First-principles data

- layered hexagonal (held flat) GaN with Ca on 8.33% of the cation sites and Hf on 8.33% of the cation sites, clamped to the wurtzite phase's (0001) plane at -2% biaxial strain, one quasi-random Ga40Ca4Hf4N48 cell: r²SCAN+rVV10 effective number of nearest neighbors of Ga 3.1, average first-shell bond length of Ga 1.840 Å, effective number of nearest neighbors of Ca 4.0, average first-shell bond length of Ca 2.187 Å, effective number of nearest neighbors of Hf 4.0, average first-shell bond length of Hf 2.022 Å
- α-cristobalite SiO₂(101) with a single-silanol density of 4.9 nm⁻², band of the rock of CH2 bonded to C and O (mixed with the bend of OH bonded to C and Hf; skeletal bend at OH bonded to C and Hf; the 3rd highest in wavenumber of 3 such; one mode per cell) at the reacting site after the step O-HfCl3* + glycol → O-HfCl2(OCH2CH2OH)* + HCl (earlier: HfCl4 binds at O-H and loses Cl as HCl), 1.6 nm² cell: DFT (PBEsol) (remark: such values missed their lab check in r2SCAN+rVV10; another conformer than in r2SCAN+rVV10; the product may have lower forms) harmonic vibrational frequency 570 cm-1
- hydroxylated (1̄11) face of monoclinic-phase HfO₂ bearing 2.3 terminal and 2.3 bridging OH groups per square nanometer, C atom (in C13H17HfO; bonded to 3 C and Hf; one of 2 alike) of the adsorbed product of the step O-H* + Hf(MeCp)2Me(OMe) → O-Hf(MeCp)2(OMe)* + CH4, coverage 0.76 per nm²: HSE06 ΔSCF on r²SCAN+rVV10 geometries (remark: not checked against measurements; the product may have lower forms) core-level C 1s binding-energy shift (relative to C bonded to 3 C and Hf in gaseous Hf(MeCp)2Me(OMe)) -0.06 eV
- bare Mo(110), band of the symmetric Mo-C stretch of CH2 bonded to C and three Mo (mixed with the skeletal bend at CH2 bonded to C and three Mo; skeletal bend at Mo bonded to C and 10 Mo; one mode per cell) at the reacting site after the step ZnEt2 → ZnEt* + Et*, 1.1 nm² cell: DFT (PBEsol) (remark: such values missed their lab check in r2SCAN+rVV10; the product may have lower forms) harmonic vibrational frequency 462 cm-1
- diamond cubic silicon, Ir_Si: DD-RSH-CAM (remark: unreliable, as a larger cell changes the relaxation energy greatly) relaxation energy for hole capture in charge state 0 0.21 eV
- NiAl(110) + 4.3 N/nm² (adsorbed on the bare surface), 0.92 nm² cell: r²SCAN+rVV10 (remark: a rebuilt layer, which a real surface needn't reach; this method missed its lab check on level shifts) modification-induced work function change, ΔΦ -0.41 eV
- a single P adatom on W(110): RPBE (remark: the same calculation in r2SCAN+rVV10 missed its lab check on barriers) lowest hopping diffusion barrier 0.812 eV
- monoclinic ZrO2 (P21/c), C on O's site next to N on O's site, charge +3, on the O site with 3 Zr at 2.05 to 2.16 Å, atom: Zr with 5 O at 2.02 to 2.12 Å, 1 N at 2.37 Å and 1 C at 2.49 Å, 2.4 Å from the defect: r2SCAN meta-GGA ground-state partial charge on zirconium from Bader analysis 2.58 e, change in Zr Bader charge relative to the perfect crystal -0.08 e